Formula  Symmetry  Case  Theory  Surface energy [J/m2]
AgAsO3(110) surface  C2/m  slab thickness = 16.3 Å  DFT-LDA  0.94